DFT results

Within DFT (r2SCAN), a Zn atom (bonded to 4 O; 3.77 Å from the defect) at interstitial H (charge -1; as a hydroxyl; nearest metals Zn at 2.3 Å, In at 2.5 Å, In at 2.6 Å, In at 3.0 Å and Ga at 3.5 Å) in low-density amorphous structure of InGaZnO₄ at 5.53 grams per cubic centimetre (remark: not checked against measurements; a learned potential made the glass; metals trap two of the electrons, and in HSE06 such forms are almost never as stable as charge +1; includes a lasting rearrangement of the glass; without the cell's charged background, about 0.2 eV higher per unit of positive charge; with the core hole its sign may differ) is found to have an initial-state Zn 1s binding-energy shift (relative to its element's mean in the defect-free film) of -0.03 eV and an initial-state Zn 1s binding-energy shift (relative to the same atom without the defect) of -0.29 eV.

Within DFT (r2SCAN), a Zn atom (bonded to 4 O; 3.74 Å from the defect) at an O vacancy (charge 0; the missing O was bonded to 1 In, 2 Ga and 1 Zn; nearest metals Ga at 1.7 Å, Ga at 1.7 Å, Zn at 1.8 Å, In at 2.7 Å and Ga at 3.2 Å) in a-InGaZnO (In:Ga:Zn = 1:3:6) (remark: not checked against measurements; a learned potential made the glass; with the core hole its sign may differ) is found to have an initial-state Zn 1s binding-energy shift (relative to its element's mean in the defect-free film) of -0.01 eV and an initial-state Zn 1s binding-energy shift (relative to the same atom without the defect) of 0.01 eV.

A Zn atom (bonded to 4 O; 3.64 Å from the defect) at interstitial H (charge +1; as a hydroxyl; nearest metals Ga at 2.5 Å, Zn at 2.5 Å, Zn at 2.5 Å, Zn at 2.6 Å and Zn at 2.9 Å) in a-InGaZnO (In:Ga:Zn = 1:1:4) was studied in DFT (r2SCAN) (remark: not checked against measurements; a learned potential made the glass; without the cell's charged background, about 0.2 eV higher per unit of positive charge; with the core hole its sign may differ), where its initial-state Zn 1s binding-energy shift (relative to its element's mean in the defect-free film) equals -0.22 eV and its initial-state Zn 1s binding-energy shift (relative to the same atom without the defect) equals 0.12 eV.